Simulation summary

electron-induced dipolar dissociation of gaseous Fe(CO)$_4$(PF$_3$) into Fe(CO)$_4$⁺ and PF$_3$⁻ by B2GP-PLYP-D3(BJ)//ωB97X-D3(BJ) (remark: not checked against measurements; the double hybrid and the other functionals disagree; a ground state's spin is unsure) => thermochemical reaction threshold ΔE(0 K) 11.32 eV
Ta-doped Ir Σ5 (310)[001] symmetric tilt grain boundary (fcc), 1 solute atom per 0.94 nm² by GGA-PBEsol (remark: only its sign in r2SCAN was checked against measurements) => free-surface minus interface segregation energy per solute atom (Rice-Wang, negative = embrittling), with the most stable site on either fracture surface 0.04 eV
gaseous ScCl3(NMe3), name: trichloro(trimethylamine)scandium by ωB97X-D3(BJ) => E$_{ZPE}$ 3.482 eV
zinc-blende GaSb (F-43m), interstitial Zn, neutral, 1e20 defects/cm³, 300 K, relaxation-time approximation by r2SCAN + T-matrix and Boltzmann transport (remark: this method missed its lab check) => phonon frequency at 50% thermal conductivity accumulation 0.98 THz, phonon mean free path at 50% cumulative thermal conductivity 320 nm